DFT results

Q: What does DFT-r2SCAN give for TbSbS3 (space group Cmc21)?
A: The cell volume per atom is 24 Å^3/atom.

Task: estimate the G0W0 from r2SCAN (with r2SCAN's spin-orbit coupling added) result for RhAsS (space group P213).
Answer: calculated spin-orbit-corrected G0W0 minimum direct gap 2.14 eV and calculated G0W0+SOC direct–fundamental gap difference 0.29 eV

Task: estimate the DFT-r2SCAN result for the (100) HfRh3B surface (space group Pm-3m).
Answer: surface formation energy 2.3 J m⁻²

Q: What does DFT-HSE06 give for Si2O3Br2 (space group P-4)?
A: The calculated electronic band gap is 6.3 eV.

Q: What does DFT-r2SCAN give for Cs2P4O11 (space group C2)?
A: The cell volume per atom is 21 Å^3/atom.

Q: What does DFT-HSE06 give for Ba2RhNbO6 (space group Fm-3m)?
A: The magnetization M is 0.0 Bohr magnetons per atom.

Q: What does DFT-r2SCAN give for FeCoB (space group P4/mbm)?
A: The heat of formation is -0.2 eV/atom.

Q: What does DFT-r2SCAN give for YMn6GaGe5 (space group P-6m2)?
A: The mass per unit volume is 7.10 g/cc, the ΔE vs. competing phases is 42 meV per atom, the cohesive energy is 3.81 eV/atom and the DOS at the Fermi level is 0.55 per eV per atom.